| Formula | Space group | Functional | Remark | Net magnetic moment [μB per atom] | experiment |
|---|---|---|---|---|---|
| Ru7Nb3O20 | P2/c | r2SCAN | the magnetic order is undecided | 0.1 | - |
| hcp silver | P6_3/mmc | r2SCAN | - | 0.0 | - |
| NaBaScWO6 | F-43m | HSE06 | - | 0.0 | - |
| Ti4Co7Si4 | P4_2/nmc | r2SCAN | - | 0.3 | - |
| La3Mg3HfTaO12 | Fddd | r2SCAN | - | 0.0 | - |
| TiGe2O6 | C2/c | HSE06 | - | 0.0 | - |
| β-manganese monoboride | - | r2SCAN | - | 1.0 | saturation moment per atom 0.96 μB (0 K) |
| SrSmInS4 | Pnma | r2SCAN+rVV10 | 4f moments left out | 0.0 | - |
| TaPd6Cu2 | P-31m | r2SCAN | - | 0.0 | - |
| SrNdGaO4 | P4/nmm | r2SCAN | 4f moments left out | 0.0 | - |
| Al2SbAs | R3m | r2SCAN+rVV10 | - | 0.0 | - |
| MgZn7Se8 | F-43m | r2SCAN+rVV10 | - | 0.0 | - |
| rhombohedral Cr2S3 | R-3 | r2SCAN | the magnetic order is undecided | 0.0 | - |
| LiSrGaAl2N4 | P-1 | r2SCAN | - | 0.0 | - |
| pašavaite (Pd3Pb2Te2) | - | r2SCAN+rVV10 | - | 0.0 | - |
| Ruddlesden-Popper strontium orthotitanate | I4/mmm | r2SCAN | - | 0.0 | - |